Within PET-MAD corrected by r2SCAN, by classical dynamics, NaMgAlF6 (Imma) (element: Na, temperature: 600, vacancies: 2) is found to have a log₁₀ of the sodium self-diffusion coefficient (or its upper limit) from molecular dynamics with a DFT-corrected interatomic potential at 600 K with 2% of Na sites vacant of -5.86 cm²/s, a logarithm of the sodium ion conductivity (or its upper limit) at 600 K with 2% vacancies on the sodium sublattice of -1.06 log₁₀ of S/cm and an Arrhenius barrier E_act for Na diffusion at a vacancy fraction of 2% on Na sites, by MD with a DFT-corrected force field of 0.40 eV.
Na2Tb2ThCl12 (P1, triclinic) (element: Na, temperature: 600, vacancies: 2) was studied in PET-OMat corrected by r2SCAN+rVV10, by classical dynamics (remark: an upper limit), where its log₁₀ of the sodium self-diffusion coefficient (or its upper limit) from molecular dynamics with a DFT-corrected interatomic potential at 600 K with 2% of Na sites vacant equals -4.10 cm²/s and its logarithm of the sodium ion conductivity (or its upper limit) at 600 K with 2% vacancies on the sodium sublattice equals 0.37 log₁₀ of S/cm.
Within PET-MAD corrected by r2SCAN, by classical dynamics, Na4BaO3 (C2/m, monoclinic) (element: Na, temperature: 600, vacancies: 2) is found to have a log₁₀ of the sodium self-diffusion coefficient (or its upper limit) from molecular dynamics with a DFT-corrected interatomic potential at 600 K with 2% of Na sites vacant of -6.53 cm²/s and a logarithm of the sodium ion conductivity (or its upper limit) at 600 K with 2% vacancies on the sodium sublattice of -1.09 log₁₀ of S/cm.
sodium aluminum tetrafluoride (C2, monoclinic) (element: Na, temperature: 600, vacancies: 2) was studied in PET-MAD corrected by r2SCAN, by classical dynamics, where its log₁₀ of the sodium self-diffusion coefficient (or its upper limit) from molecular dynamics with a DFT-corrected interatomic potential at 600 K with 2% of Na sites vacant equals -5.58 cm²/s, its logarithm of the sodium ion conductivity (or its upper limit) at 600 K with 2% vacancies on the sodium sublattice equals -0.58 log₁₀ of S/cm and its Arrhenius barrier E_act for Na diffusion at a vacancy fraction of 2% on Na sites, by MD with a DFT-corrected force field equals 0.05 eV.